{"compound": "zinc-blende InP", "system": "O_i migration, path: the lowest for long-range travel, charge 0", "method": "DFT (r2SCAN)", "migration barrier [eV]": 2.26}